{"formula": "niobium nitride (NbN)", "sg": "Fm3̄m, #225", "case": "stretched along [100] with all other stress components relaxed to a constant 8 GPa hydrostatic pressure, stress and strain in excess of their hydrostatic values", "xc": "r2SCAN", "remark": "not checked against measurements; in r2SCAN the structure is unstable, or nearly so, even before it's strained; earlier instabilities weren't tested", "tensile σ_ideal (first true-stress peak) [GPa]": 36.0, "engineering strain corresponding to the ideal tensile strength [%]": 12.5}
{"formula": "ruthenium (Ru)", "sg": "P6₃/mmc, #194", "case": "ordered alloy with Cu on 1 of 16 Ru sites, P6̄m2 Ru₁₅Cu cell, zero net charge, [0001] tensile loading, transverse and shear stresses relaxed", "xc": "r2SCAN", "remark": "not checked against measurements; run without spin, though a magnetic state lies lower at the highest stress; earlier instabilities weren't tested; the pure host has one before its peak", "tensile σ_ideal (first true-stress peak) [GPa]": 33.0, "engineering strain corresponding to the ideal tensile strength [%]": 12.5, "change in ideal tensile strength relative to the pure host [%]": -27.3}